First-principles data

We ran RPBE//rev-vdW-DF2 on H2(ads) → 2 H(ads) on Mo(110) covered with 4.5 N(CH3)2 nm⁻² (in-plane cell area 1.12 nm²) (remark: not checked against measurements; it may split as it lands) and found that its surface reaction energy ΔE, each adsorbate in its own cell is -1.08 eV.
When the reaction Ru(Cp)* + O* → Ru* + cyclo[CH(O)CHCHCHCH]* on Ru(0001) is calculated with optB88-vdW//rev-vdW-DF2 (remark: this method puts whole depositions too far uphill), the surface reaction energy ΔE, each adsorbate in its own cell is 1.54 eV.